First-principles data

According to r²SCAN on r²SCAN+rVV10 geometries, a C atom (in C6H18N3Ti; bonded to 3 H and N; one of 6 alike) of the adsorbed product of the step Ti(NMe2)4 → Ti(NMe2)3* + NMe2* on bare Pt(111) surface (adsorbate coverage of 0.94 per nm²) (remark: the program warned about the relaxation's electronic state; the product may have lower forms) has a Bader atomic charge q(C) in the electronic ground state of 0.29 e, a final-state Bader charge of C, including the core-hole charge of -0.79 e, a number of electrons gained by the adsorbate on core-hole formation from Bader analysis, which overestimates the charge transfer of 0.61 and a spread of the C 1s initial-state shifts across like atoms (highest minus lowest) of 0.56 eV. At the r²SCAN on HSE06 geometries level, La on Hf's site next to Nb on Hf's site in monoclinic HfO2 (space group P21/c) (charge +2, spin 1, about C1 symmetry, nucleus: Nb with 7 O at 1.87 to 2.27 Å, part of the defect, 7.77 Å from the atom with the most spin) (remark: transition-metal guests' couplings missed their lab check; in a test radical the isotropic part was over 25% off the all-electron value) shows an isotropic hyperfine parameter a(⁹³Nb) of -0.11 MHz and an anisotropic hyperfine constant b of ⁹³Nb (A∥ = a + 2b) of 0.09 MHz. At the DD-PBE0 on HSE06 geometries level, a F_O-Hf_Zr pair in baddeleyite (O₂Zr) (charge 0, spin 1/2, on the O site with 3 Zr at a mean 2.09 Å, about C1 symmetry, nucleus: Zr with 7 O at 2.04 to 2.28 Å, 3.37 Å from the atom with the most spin) (remark: hardly checked against measurements for such a metal; much of the isotropic part may be the PAW potential's error; the isotropic part is numerically unsure by about 3 MHz; the orbital term is left out, and may be large; the isotropic part lacks core polarization) shows a ⁹¹Zr isotropic hyperfine coupling constant of 10.9 MHz. According to DFT (LDA), rutile TiO2 with 1 Pb for Ti and 2 interstitial H in 16 formula units (lowest arrangement found, stress-free, space group P1, the ideal rutile cell's axes a ≤ b) (remark: the same calculation in r2SCAN+rVV10 missed its lab check; the rutile cell can't hold a distortion that may lower it; the gap is narrow, which makes responses unsure; undoped rutile TiO2 comes out much too soft) has a relative weight of the soft mode in the phonon part of the permittivity (E ∥ a) of 0.12, a b-axis soft-mode contribution normalized to the b-axis ionic dielectric constant of 0.12 and a Δε_soft/ε_ion along c of 0.21. According to TASK, O interstitial defect in the vicinity of the orthorhombic Hf₀.₅Zr₀.₅O₂(100)/a-Al₂O₃ interface (depth of 4.4 Å in amorphous Al₂O₃ from interface 1, 3 Al neighbor(s) in charge state 0, 3 Al neighbor(s) in charge state -2) (remark: one site in one model; a metastable level in HSE06; not converged with the cell's size; a charge may be bound only by the small cell; its depth differs with its charge; the same calculation in HSE06 missed its lab check) has a (-1/-2) charge transition level above the VBM of orthorhombic Hf₀.₅Zr₀.₅O₂ of 1.55 eV. At the RPBE + harmonic transition-state theory on rescaled r²SCAN geometries and vibrations level, C migration by the interstitial mechanism in W (space group Pm-3n) (under 1 bar each of CH4 and H2, as if the solution stayed dilute and no compound formed) (remark: the same calculation in r2SCAN missed its lab check on diffusivities) shows a common logarithm of the permeability coefficient in atoms per metre per second at 100 °C of -20.5, a common logarithm of the permeability coefficient in atoms per metre per second at 400 °C of 1.1 and a common logarithm of the permeability coefficient in atoms per metre per second at 800 °C of 11.3. According to DFT-HSE06, a Fe_Si center in 4H-CSi (Si(h) site, total magnetization 4 μ_B (q = 0) and 5 μ_B (q = -1)) (remark: such values missed their lab check) has a relaxation energy in charge state 0, from the equilibrium geometry of charge state -1 of 0.28 eV, a S (q = 0, from the q = -1 geometry) of 3.8, an accepting-mode phonon energy ħΩ for charge state 0, along the 0/-1 configuration coordinate of 62 meV, a relaxation energy in charge state -1, from the equilibrium geometry of charge state 0 of 0.30 eV, a S (q = -1, from the q = 0 geometry) of 3.9 and an accepting-mode phonon energy ħΩ for charge state -1, along the 0/-1 configuration coordinate of 67 meV. According to HISS, an O vacancy near the amorphous Al₂O₃/β-Ga₂O₃(2̄01) interface (a-Al₂O₃ side of interface 1, d = 5.0 Å) (remark: one site in one model; a lower structure may be missing; the same calculation in HSE06 missed its lab check) has a (+2/0) CTL referenced to the VBM of β-Ga₂O₃ of 5.27 eV. At the DFT-r2SCAN level, N on O's site with added H near the interface of amorphous SiO2 on amorphous InGaZnO4 (3.0 Å into the amorphous InGaZnO4 from interface 1) (remark: one site in one model; includes a wider rearrangement of the stack; its depth differs with its charge; the passivant doesn't stay bonded at the defect; not checked against measurements) shows a H binding energy at fixed charge state q = +1 (free-atom reference, positive = bound) of 3.54 eV. At the RPBE//rev-vdW-DF2 level, TiI₄* dissociation to TiI₃* and I* on CH₃-precovered (8.8 nm⁻²), Si-terminated C54-TiSi₂(111) (periodic surface cell of 1.36 square nanometres) (remark: the surface itself rearranges; the layer rearranges into a higher form than its reference, and a lower one may exist; may include a further rebuilding of the surface) shows an Ea,app (from the gas-phase reactant) of 2.37 eV. At the DFT-r2SCAN level, a Cd_Ga-S_N pair in α-GaN (charge 0, Cs symmetry, local vibrational mode: the highest of 3, in a phonon gap) shows a fractional contribution of the defect's sulfur atom to the kinetic energy of the mode of 0.75, a greater of the fractional contributions to the mode kinetic energy from the 2 Ga neighbours 2.21 Å away from the S of the defect of 0.13, a fraction of the mode's kinetic energy on a Ga atom 2.21 Å from the defect's S atom (smaller fraction of 2 such atoms) of 0.08 and a polar angle θ of the displacement relative to c (defect S) of 82 deg. At the LAK on r²SCAN geometries level, an O atom (bonded to 2 Ga and 2 Zn; 3.94 Å from the defect) at an O vacancy holding one H (charge -1; as H on metal; the missing O was bonded to 3 Ga; nearest metals Ga at 1.5 Å, Ga at 2.0 Å, Zn at 2.7 Å, Ga at 2.8 Å and Zn at 3.4 Å) in a-GaZnO (Ga:Zn = 2:1) (remark: such values missed their lab check; a learned potential made the glass; metals trap two of the electrons) shows an electric quadrupole coupling constant C_Q of the O-17 nucleus of -3.21 MHz. At the DFT-r2SCAN level, α-Ga₂O₃ (R-3c) doped with Mo on 3.12% of the Ga sites (1.3×10²¹ cm⁻³) (periodic array of neutral dopants, at the undoped r2SCAN lattice, site symmetry 3) (remark: not checked against measurements) shows a mean bond distance between the molybdenum atom and its first neighbours of 2.086 Å, a min. NN distance of Mo of 2.062 Å, a longest Mo nearest-neighbor bond length of 2.110 Å, a Mo offset from the regular lattice position of 0.05 Å, a total magnetization per dopant atom of 3 μB and an average bond length of the replaced host atom before doping of 1.999 Å. According to r²SCAN ΔSCF on HSE06 geometries, an O atom (bonded to 3 Al at 1.74 to 1.85 Å; 2.9 Å from the defect's centre; 1.3 Å into the amorphous Al2O3 from the interface at the N face (000-1) of Al0.25Ga0.75N) at an N dangling bond (backed by two Ga and one Al) with S in place of the N (charge 0; 0.6 Å into the Al0.25Ga0.75N from the interface at the N face (000-1) of Al0.25Ga0.75N) in a stack of Al₂O₃ film on the Al₀.₂₅Ga₀.₇₅N(0001) substrate (remark: atoms' shifts narrowly missed their lab check; one small model of the interface; the glass has partly ordered) has a ΔBE(O 1s) vs. the interior mean of defect-free amorphous Al₂O₃ of 0.38 eV. According to DFT (LDA), vacancy-compensated Hf-doped AlN in the layered hexagonal phase, kept flat, with 6.25% Hf and 2.08% vacancies per cation site (on a wurtzite-phase (0001) template at -2% epitaxial strain, single quasirandom Al₄₄Hf₃N₄₈ supercell) (remark: not checked against measurements) has an energy difference from the wurtzite film, E − E_film(wurtzite) of 474.6 meV per formula unit. According to RPBE on rescaled r²SCAN geometries, the V_N–P complex in NTa (space group P6̄m2) (P with 6 Ta and 8 N neighbors, incl. vacancy formation, μ_P from PH₃ with H₂ released, μ_N from pure N) (remark: not checked against measurements) has a solution energy without ZPE correction of 2.71 eV and a solution energy E_sol with r²SCAN ZPE of 2.58 eV. At the HSE06 on r²SCAN geometries level, β-Ga2O3 (C2/m) with Se on 4.17% of the Ga sites (1.6×10²¹ cm⁻³) (periodic array of neutral dopants, site beside 4 O, at the undoped r2SCAN lattice, site symmetry m, no spin-orbit coupling) (remark: not checked against measurements; another form is close in energy, and other methods may prefer it) shows a computed centroid of the majority-spin Se p-derived in-gap level, measured from the valence band maximum of 1.90 eV, a computed E_min − E_VBM of the majority-spin Se p in-gap band of 1.87 eV, a computed upper band edge of the in-gap Se p level (majority spin) above the VB edge of 1.93 eV, a degree of filling of the majority-spin selenium p level in the forbidden gap of 100 % and a majority-spin Se p gap-level weight on Se of 47 %. According to DD-PBE0 on HSE06 geometries, an Al_C-O_C pair in diamond (C) (charge 0, spin 1/2, about Cs symmetry, nucleus: O with 2 C at 1.45 Å and 1 Al at 1.71 Å, part of the defect, 2.09 Å from the atom with the most spin) has a ¹⁷O isotropic hyperfine coupling constant of -182 MHz, an anisotropic ¹⁷O hyperfine coupling constant b (A∥ = a + 2b) of -12.9 MHz, a ¹⁷O CQ of -10.9 MHz and a spin-up minus spin-down electron count in the atom's Voronoi cell of 0.090 electrons. At the TASK level, an interstitial C defect in the near-interface region of an Al₂O₃/4H-SiC(0001) stack (d = 3.1 Å into a-Al₂O₃, interface 1 (4H-SiC Si face, (0001)), 1Al+2O bonded at charge +2, 4Al bonded at charge -4) (remark: one site in one model; includes a wider rearrangement of the stack; the defect moves or rebonds away from this site; its depth differs with its charge; the same calculation in HSE06 missed its lab check) shows a U_eff (q = -2) of -0.73 eV. According to LAK with a full core hole on r²SCAN geometries, an O atom (neighbours Ga at 1.86 Å (which has 5 O), Ga at 1.90 Å (4 O), In at 2.12 Å (6 O)) in amorphous multicomponent oxide with In, Ga and Zn cations in a mole ratio of 2:3:1 (quenched structure 6, no defects, broadening of 1 eV, energy axis shifted so the ZnO peak matches experiment) (remark: such values missed their lab check; a learned potential made the glass) has an onset energy of the oxygen K-edge NEXAFS spectrum at the 0.25 Mb level of 531.89 eV, an intensity-weighted mean energy of the O K-edge absorption (528–548 eV) of 538.79 eV, an energy position of peak 1 of 3 in the O K-edge X-ray absorption near-edge structure of 533.9 eV, an energy of the 2nd of 3 maxima in the oxygen K-edge X-ray absorption spectrum of 538.7 eV and an O K-edge absorption peak energy (3rd of 3 peaks) of 542.5 eV. At the DFT-HSE06 level, substitutional Y on the Hf site in the TiN(001)/m-HfO₂(010)/TiN(001) MIM stack, O-rich by 3.7 per nm² (2.8 Å from the electrode's outer plane at interface 1, at a site bonded to 6 O, 9.4×10¹³ per cm²) (remark: one site in one model) shows a Bader electron transfer from the defect to the electrode of -0.29 and an yttrium Bader charge of 2.27 e. According to rev-vdW-DF2//r²SCAN+rVV10, the reaction O-In(acac)2* + H2O → O-In(OH)(acac)* + Hacac (co-reactant's ligand exchange; following O-H* + In(acac)3 → O-In(acac)2* + Hacac; the grafted In is bonded to one O and one OH of the surface) on hydroxylated wurtzite ZnO(0001) with 5.6 bridging OH/nm² (1.08 nm² simulation cell) (remark: not checked against measurements; the polar slab has an unscreened field) has a pre-reaction adsorption energy, negative when bound of -1.04 eV, an energy of the separated products relative to the separated reactants of 0.60 eV, an overall reaction energy at the best site found, separated reactants to separated products of 0.57 eV, an E(adsorbed products) − E(separated reactants), before desorption of -0.22 eV and a desorption energy of the gas-phase product of 0.81 eV. At the DFT-HSE06 level, V_N defect in the interface region of Si₃N₄ on Si(001) (a-Si₃N₄ side of interface 1, d = 0.3 Å) (remark: one site in one model; shallow levels aren't counted; the defect moves or rebonds away from this site) shows a stable charge q for EV ≤ EF ≤ EC of Si of 1 e. According to DFT-r2SCAN, an O atom (bonded to 2 In and 1 Zn at 1.90 to 2.08 Å) in a-InZnO (In:Zn = 2:1) (non-defective cell, melt-quench realization 7) (remark: such values missed their lab check; a learned potential made the glass) has an electric quadrupole coupling constant C_Q of the O-17 nucleus of 5.30 MHz and an EFG tensor asymmetry of 0.76. At the r²SCAN-D4//ωB97X-D3(BJ) level, the gas-phase dissociative electron attachment e⁻ + Cu(acac)(thf) → Cu(acac)⁻ + THF (acac: acetylacetonato, thf: tetrahydrofuran) (remark: not checked against measurements) shows a thermodynamic energy threshold E_thr at 0 K of 0.47 eV. At the DFT-r2SCAN level, an O atom (bonded to 1 In and 2 Ga at 1.87 to 2.10 Å) in amorphous multicomponent oxide with In, Ga and Zn cations in a mole ratio of 1:4:1 (non-defective cell, melt-quench realization 6) (remark: such values missed their lab check; a learned potential made the glass) shows an electric quadrupole coupling constant C_Q of the O-17 nucleus of 6.68 MHz and an EFG tensor asymmetry of 0.20. At the DFT-r2SCAN level, AlP (F-43m) at a substitutional Cd doping level of 3.8×10²⁰ cm⁻³ (Al-site dopant fraction x = 1.56%) (periodically repeated neutral dopants, lattice constants fixed at the undoped r2SCAN values, no SOC) (remark: not checked against measurements; its carriers are neither clearly free nor bound; the valence band edge is ill-defined) shows a dopant-induced energy shift of the lowest-lying state split from the valence-band edge of -0.165 eV, a spectral weight w of the lowest-lying state split from the VB edge of 36 %, a shift of the second-lowest VBM sublevel (doped − undoped) of 0.140 eV and a share of the valence-band-edge spectral weight in the second-lowest split level of 63 %. At the r²SCAN on r²SCAN+rVV10 geometries level, an N atom (bonded to H and 2 C, and to Al of the surface) of intact adsorbed HNEtMe on clean (0001) face of Al₂O₃ in the alpha phase (adsorbate coverage of 0.73 per nm²) shows a Bader atomic charge q(N) in the electronic ground state of -1.29 e, a final-state Bader charge of N, including the core-hole charge of -1.23 e and a number of electrons gained by the adsorbate on core-hole formation from Bader analysis, which overestimates the charge transfer of 0.11. According to r²SCAN ΔSCF, an In atom (with a share of the trapped electrons; neighbours O at 2.12, 2.14, 2.15 and 2.22 Å; nearest metal In at 2.81 Å; 2.49 Å from the defect) at an O vacancy holding one H (charge -1; as H on metal; the missing O was bonded to 3 In and 1 Zn; nearest metals Zn at 2.1 Å, In at 2.3 Å, In at 2.5 Å, In at 2.5 Å and In at 2.8 Å) in a-InGaZnO₄ at a low density of 5.53 g/cm³ (remark: not checked against measurements; a learned potential made the glass; it may ionize in a larger cell; metals trap two of the electrons, and in HSE06 such forms are almost never as stable as charge +1; without the cell's charged background, about 0.2 eV higher per unit of positive charge) has an In 3d core-level shift (CLS) from the mean In binding energy in the pristine film of -0.40 eV. At the RPBE//rev-vdW-DF2 level, the reaction Rh(cod)(Cp)* → Rh(cod)* + (Cp)* on Rh(111) precovered with 7.6 CO per nm² (1.57 nm² cell, cod: 1,5-cyclooctadiene) (remark: the path may rise further; any barrier to entering the layer is left out; only an estimate, as no saddle converged) shows an Ea,app (from the gas-phase reactant) of 0.55 eV. According to r²SCAN ΔSCF, an N atom (bonded to 1 C at 1.32 Å and 5 Ti at 2.26 to 2.46 Å; bonded to the added C; in the electrode's outer plane) at interstitial C (1.3 Å outside the electrode's outer plane) in a stack of monoclinic ZrO₂(010) slab contacted on both sides by TiN(001), with a surplus of 5.5 O atoms nm⁻² (remark: atoms' shifts narrowly missed their lab check; one small model of the interface) has a N 1s CEBE (zero at EF, scale calibrated to one measured line) of 397.99 eV and a N 1s CLS vs. the average BE in the defect-free electrode interior of 0.81 eV. According to r²SCAN-D4//ωB97X-D3(BJ), the gas-phase dissociative ionization e⁻ + MoCl5(OSiMe3) → MoCl4(OSiMe3) + Cl⁺ + 2 e⁻ (remark: not checked against measurements) has a thermodynamic energy threshold E_thr at 0 K of 14.78 eV.